crystal; symmetry; theory; result
ThPaAl4; F-43m, cubic; r2SCAN meta-GGA; mean atomic volume 20 Å³/atom
BaZnI; P-3m1, trigonal; r2SCAN+rVV10; "ρ 4.76 g/cc; energy relative to the most stable decomposition products 184 meV/atom; crystal binding energy relative to isolated atoms 2.79 eV atom⁻¹; electronic DOS g(E_F) 0.53 per eV per atom"
LiScIrGe; F-43m; GGA-PBEsol; "logarithmically averaged phonon energy ħω_log 14.6 meV; λ_L (clean limit) 56 nm; ξ_0 (clean limit) 147 nm; superconducting gap variation over the Fermi surface 22 %; electron–phonon coupling constant times mean square phonon energy 231 meV²; μ₀H_c(0 K) 31 mT"
YbAl3; Pm-3m, cubic; time-dependent r2SCAN; main peak position of the TDDFT energy-loss function 15.5 eV